Simulation summary

Tl2CuHgBr6 (C2/m) by r2SCAN+U+rVV10 -> occupied Hg 5d band center relative to the valence band maximum -6.30 eV, bromine 4p occupation number per atom 5.4, occupied Br 4p band center relative to the valence band maximum -1.91 eV
CsCuLa2SSe3 (Cmcm) by r2SCAN+rVV10 -> occupied Cu 3d band center relative to the valence band maximum -1.51 eV, selenium 4p occupation number per atom 4.8, occupied Se 4p band center relative to the valence band maximum -2.21 eV, sulfur 3p occupation number per atom 4.9, occupied S 3p band center relative to the valence band maximum -2.65 eV
Cs4NiP2S8 (P-1) by r2SCAN+rVV10 -> occupied S 3p band center relative to the valence band maximum -2.62 eV
Cl8MnNp2 (C2/m) by r2SCAN+U+rVV10 -> occupied Cl 3p band center relative to the valence band maximum -3.85 eV
Rb2LiEuBr6 (Fm-3m) by r2SCAN+rVV10 -> occupied Br 4p band center relative to the valence band maximum -1.26 eV
Cl6InRbSr (P-31c) by r2SCAN+rVV10 -> occupied Cl 3p band center relative to the valence band maximum -0.83 eV
RbAcMnSe3 (P21/m) by r2SCAN+rVV10 -> occupied Ac 5f band center relative to the valence band maximum -1.97 eV, selenium 4p occupation number per atom 4.8, occupied Se 4p band center relative to the valence band maximum -1.61 eV
CuPu2RbS4 (Cmcm) by r2SCAN -> occupied Pu 5f band center relative to the valence band maximum -0.83 eV, sulfur 3p occupation number per atom 4.7, occupied S 3p band center relative to the valence band maximum -3.33 eV
K3Sr2Te6U (C2/m) by r2SCAN+rVV10 -> occupied Te 5s band center relative to the valence band maximum -9.47 eV, tellurium 5p occupation number per atom 4.9, occupied Te 5p band center relative to the valence band maximum -1.02 eV
Ag3CsDy2Te5 (Cmcm) by r2SCAN+rVV10 -> occupied Te 5s band center relative to the valence band maximum -11.19 eV, tellurium 5p occupation number per atom 4.8, occupied Te 5p band center relative to the valence band maximum -2.58 eV
As4GeSr3 (Pnma) by r2SCAN+rVV10 -> occupied As 4p band center relative to the valence band maximum -2.06 eV
Cl4CoKTl (P2_1/m) by r2SCAN+U+rVV10 -> occupied Co 3d band center relative to the valence band maximum -2.96 eV, chlorine 3p occupation number per atom 5.6, occupied Cl 3p band center relative to the valence band maximum -1.93 eV